According to r²SCAN+rVV10, fluorinated anatase-phase TiO2(001) with 4.7 nm⁻² terminal F, after adsorbing 3.1 nm⁻² of HF (1.28 nm² slab cell) (remark: a rebuilt layer, which a real surface needn't reach) has a mean net atomic charge (Bader) of added H with 1 O neighbors of 0.64 e and an average H–O bond length of added H bonded to 1 O of 0.975 Å.
According to r²SCAN ΔSCF on r²SCAN+rVV10 geometries, a surface Al atom (bonded to 3 N and F; 1.8 Å below the adsorbate-free surface's top heavy atom) beside intact adsorbed CO on AlN(0001) surface with three F atoms per four surface Al atoms (surface coverage 1.00 nm⁻²) (remark: its lab check passed, but had no case like this; the slab has an unscreened polarization field; a bond of the surface opens) has a final-state relaxation term in BE(Al 2p3/2) − BE(substrate Al 2p3/2) of 0.27 eV.
At the rev-vdW-DF2 level, the band of the antisymmetric deformation of CH3 bonded to Si (6 modes per cell) at the reacting site before the step O-SiMe3* + HfCl4 → O-HfCl3* + SiMe3Cl (earlier: SiMe3(NMe2) binds at O-H and loses NMe2 as HNMe2) on (101) surface of α-cristobalite SiO2 with 4.9 Q³ silanols/nm² (1.6 nm² per periodic cell) (remark: such values missed their lab check in r2SCAN+rVV10) shows an intensity-weighted ⟨ν̃_harm⟩ of 1414 cm⁻¹.
According to rev-vdW-DF2//r²SCAN+rVV10, rearranged a-Si3N4 with F and NH, loaded with 3.4 adsorbed HF per nm² (1.16 nm² slab cell) (remark: a rebuilt layer, which a real surface needn't reach; one patch of a glass that a learned potential made) has a change in the vacuum level from the unmodified surface, with potentials aligned deep in the slab of -0.38 eV.
At the HSE06 level, a defect pair of a silver-on-zinc substitution and a tin-on-zinc substitution in OZn (energetically preferred configuration in each charge state) (remark: not checked against measurements) shows a Fermi level above EV at which the stable charge state changes between +2 and +1, for a hydrostatic volume change of -1.5% of 0.391 eV, a Fermi level above EV at which the stable charge state changes between +2 and +1, for a hydrostatic volume change of +1.5% of 0.426 eV, a defect level E(+2/+1) − Ev, (001) biaxial strain of -2% of 0.422 eV, a defect level E(+2/+1) − Ev, (001) biaxial strain of +2% of 0.400 eV, a (+2/+1) charge transition level above the VBM at -1% strain under uniaxial stress along [100], most favorable defect orientation of 0.409 eV and a (+2/+1) charge transition level above the VBM at +1% strain under uniaxial stress along [100], most favorable defect orientation of 0.416 eV.
At the HSE06 level, a defect pair of a scandium-on-hafnium substitution and a tantalum-on-hafnium substitution in ferroelectric orthorhombic HfO2 (charge -1, spin 1/2, about C1 symmetry, nucleus: Ta with 7 O at 1.98 to 2.33 Å, part of the defect and with the most spin) (remark: transition-metal guests' couplings missed their lab check; much of the isotropic part may be the PAW potential's error; the PAW potential made test molecules' isotropic parts too large; the electron may be partly the host's own; the orbital term is left out, and may be large; the isotropic part lacks core polarization; in a test radical the isotropic part was over 25% off the all-electron value) shows a ¹⁸¹Ta hyperfine matrix eigenvalue with the smallest absolute value of -385 MHz, an intermediate-magnitude principal value of the ¹⁸¹Ta hyperfine coupling tensor of -395 MHz and a largest-magnitude principal value of A(¹⁸¹Ta) of -619 MHz.
At the LAK on r²SCAN geometries level, an O atom (bonded to 1 In and 3 Zn; 3.06 Å from the defect) at an O vacancy (charge +2; the missing O was bonded to 2 In and 2 Zn; nearest metals Zn at 2.3 Å, Zn at 2.3 Å, In at 2.7 Å, In at 3.0 Å and Zn at 3.0 Å) in amorphous In-Zn oxide (In:Zn = 1:2) (remark: such values missed their lab check; a learned potential made the glass) shows a nuclear quadrupole coupling constant C_Q of ¹⁷O of -1.17 MHz.
At the HISS level, H interstitial near the amorphous La2O3/amorphous SiO2 interface (5.5 Å deep in the a-La2O3 layer measured from interface 1, with bonds to 1 La and 1 O when charged +2, and to 4 La when charged -1) (remark: one site in one model; shallow levels aren't counted; includes a wider rearrangement of the stack; its depth differs with its charge) shows an equilibrium trap charge state with EF at Ev of a-La2O3 of 2 e and an equilibrium defect charge in the n-type limit, EF = EC of amorphous La2O3 of -1 e.
At the rev-vdW-DF2 level, inward hopping of P atoms at the Al3Sc(111) surface with Al/Sc termination (P coverage 1.1 × 10¹⁴ cm⁻², on-surface → subsurface (to 2.15 Å depth), lowest-energy site for each) (remark: not checked against measurements; the saddle leads to a state with a displaced host atom) shows a ZPE-uncorrected overall barrier of 1.58 eV and a ZPE(TS) − ZPE(IS) of -0.01 eV.
At the r2SCAN level, an O atom (bonded to 4 In; to 3 In without the defect; 3.74 Å from the defect) at an O vacancy with one H 3.4 Å away (charge -1; as H on metal; the missing O was bonded to 2 In, 1 Ga and 1 Zn; the metals nearest to the vacant site are In at 1.9 Å, In at 1.9 Å, In at 2.5 Å, Zn at 2.5 Å and Ga at 3.3 Å) in amorphous oxide with a metal composition of In:Ga:Zn = 3:1:1 (remark: such values missed their lab check; a learned potential made the glass; metals trap two of the electrons, and in HSE06 such forms are almost never as stable as charge +1) shows a nuclear quadrupole coupling constant C_Q of ¹⁷O of -3.01 MHz and a quadrupolar asymmetry of 0.55.
According to r²SCAN+rVV10//rev-vdW-DF2, HCl(ad) → Cl(ad) + H(ad) on the Si-terminated NbSi2(10-12) slab pre-dosed with 13.7 O per nm² (slab cell with a surface area of 1.53 nm²) (remark: the same calculation in rev-vdW-DF2 missed its lab check on clean surfaces' barriers; the surface itself rearranges; the layer rearranges into a lower form than its reference; an adsorbed state may be short-lived; only a state on top of the layer, and a chemisorbed one may have been missed; the layer has a lower arrangement that the search missed; counts from the reactant's rearranged layer; the top may be too high, as its layer is in a higher form than the reactant's; may include a further rebuilding of the surface; a lower path, on which other bonds change too, may exist; no saddle, as the path falls straight to the products) has an energy of the highest point on the proposed path relative to the adsorbed reactant of 0.17 eV.
At the r²SCAN+rVV10 on rescaled rev-vdW-DF2 geometries level, inward migration of N at the NiSi2(111) surface with Si termination (5.9 nitrogen adatoms per square nanometer (3 per cell), all left on the surface but the most weakly bound, which moves from its best surface site to its best buried site no deeper than 2.58 Å) (remark: not checked against measurements; the layer reconstructs the surface, and other reconstructions may be lower; a whole plane shifted sideways, so it may depend on the slab's size; the saddle leads to a state with a displaced host atom) shows a ZPE-uncorrected overall barrier of 1.55 eV.
According to transition-state theory with Eckart tunneling on ωB97M-V//ωB97X-D3(BJ) (ωB97X-V for some structures), the gas-phase ligand exchange WH(O)F3 + SiH4 → WH2(O)F2 + SiH3F (remark: not checked against measurements; part of the path wasn't followed, so the barrier may be higher) has a log10(k∞/k_coll) at 100 °C of -14.3, a log10(k∞/k_coll) at 200 °C of -12.2, a log10(k∞/k_coll) at 300 °C of -10.8 and a log10(k∞/k_coll) at 400 °C of -9.8.
According to r²SCAN+rVV10, (001)-oriented polar orthorhombic Hf0.5Zr0.5O2 (space group Pca2_1) between short-circuited titanium-terminated TiN(111) electrodes (8 cation planes thick, ordered alloy, rock-salt TiN strained to fit the film, single domain, polarization counted from cubic fluorite, with Ge in place of all the outermost cations at its top interface, polarized away from the top interface) (remark: not checked against measurements; an interface reacted; the film became distorted at an interface) has a film-center-to-bulk ratio of out-of-plane polarization of 60 %.
According to PBEsol on r²SCAN geometries, the recoil ejection of SiF from the surface of (110) face of silicon with F at a coverage of 7.2 nm⁻² substituting for H in an original termination of one H per outermost atom (entire SiF fragment knocked perpendicularly away from the surface, initially held by 3 Si–Si bonds with its Si atom 1.33 Å lower than the highest atom, lateral cell area 1.25 nm², 0 K) (remark: the same calculation in r2SCAN missed its lab check on differences between elements' cohesive energies) has a frozen-fragment dissociation energy for loss of neutral SiF of 6.39 eV.
At the RPBE//rev-vdW-DF2 level, the reaction CHCHCCH* + O* → CHCCHC* + OH* on Rh(100) shows an activation energy relative to the separately adsorbed reactants of 1.20 eV.
At the rev-vdW-DF2 level, SiHI2 adsorbed on Si-terminated PtSi(011) (axes b < a < c) carrying 6.3 preadsorbed Cl per nm² (slab cell with a surface area of 1.58 nm²) shows a Bader net charge Q_ads of 0.27 e, a change in surface work function after adsorption of 0.05 eV and a highest-frequency harmonic mode of the adsorbate of 2195 cm⁻¹.
At the PBEsol on r²SCAN geometries level, indium interstitial in amorphous CaMgSi2O6 (q = +2, EF = Eg/2 above the VBM, average of the lowest-energy sites of all cells) (remark: not checked against measurements; a learned potential made the glass) shows a solution energy with respect to elemental bulk In of 1.44 eV and a dissolution energy with respect to a free In atom of -1.29 eV.
According to HSE06, H_i near SiO2/4H-SiC on the polar (0001) and (0001̄) faces (model 3) (2.0 Å past interface 2 into amorphous SiO2 on the 4H-SiC(000-1) C face, bonds to 1 C when charged +1, to 1 C when charged -1) (remark: one site in one model; a metastable level; includes a wider rearrangement of the stack; its rebonding leaves an atom further out short of a bond; the H stays a proton, with its electrons on the stack's own atoms; its depth differs with its charge; this method missed its lab check; includes rebonding) has an offset ΔQ of the potential energy minima in the configuration coordinate diagram, +1/0 of 14.0 amu^½ Å.
According to r²SCAN+rVV10//rev-vdW-DF2, Cp adsorbed on Ni/Si-terminated NiSi(111) precovered with 10.4 O per nm² (slab cell with a surface area of 1.16 nm²) (remark: the same calculation in rev-vdW-DF2 missed its lab check on clean surfaces; the layer has a lower arrangement that the search missed; the search may have missed a lower arrangement of the layer; may include a further rebuilding of the surface) has a formation energy w.r.t. CH4(g) + H2(g) of 6.07 eV and a change in adsorption energy relative to the clean surface (positive = weaker binding) of 1.32 eV.
At the binary-encounter-Bethe (BEB) theory on Hartree-Fock orbitals with an ωB97M-V threshold level, gaseous TiClI (name: chloroiodotitanium) (remark: not checked against measurements) shows a k_ion (Maxwellian electrons, kBT = 2 eV) of 5.4e-16 m³/s, a k_ion (Maxwellian electrons, kBT = 3 eV) of 4e-15 m³/s, a k_ion (Maxwellian electrons, kBT = 5 eV) of 2.3e-14 m³/s and a k_ion (Maxwellian electrons, kBT = 10 eV) of 1e-13 m³/s.
According to PBEsol on rescaled r²SCAN geometries, C trapped at a vacancy in Ta (P42/mnm) (the lowest of the inequivalent Ta sites, C next to 7 Ta, host Ta displaced off the lattice sites, including the vacancy's formation, C taken from diamond) (remark: not checked against measurements) has a dissolution energy neglecting zero-point vibrations of 1.95 eV.
According to LAK on r²SCAN geometries, an O atom (bonded to 1 In, 1 Ga and 1 Zn; to 2 In, 1 Ga and 1 Zn without the defect; 2.71 Å from the defect) at interstitial H (charge -1; as a hydroxyl; nearest metals Ga at 2.5 Å, Ga at 2.5 Å, In at 2.6 Å, In at 2.7 Å and In at 2.8 Å) in amorphous oxide with a metal composition of In:Ga:Zn = 4:1:1 (remark: such values missed their lab check; a learned potential made the glass; the structure isn't a minimum in HSE06; metals trap two of the electrons, and in HSE06 such forms are almost never as stable as charge +1) has a nuclear quadrupole coupling constant C_Q of ¹⁷O of 3.44 MHz.
According to DD-r²SCAN, Si on Al's site next to Si on Al's site in zinc-blende AlAs (F-43m) (in its lowest form at each charge) (remark: the pair may not be bound; not checked against measurements) has a charge-state transition level (2+/0) referenced to the VBM of 1.81 eV, a pressure derivative of the (+2/0) level position above the valence-band maximum of 7 meV/GPa and a pressure derivative of the (+2/0) level depth below the conduction-band minimum of -25 meV/GPa.